compound & symmetry & system & method & total magnetic moment per cell [μ_B] & largest on-site spin moment [μ_B] \\
\hline
ordered Mg0.5Zn0.5O & P-4m2 & point defect Ag_Mg, 1 in 8 & DFT-LDA & 0.999 & 0.315 \\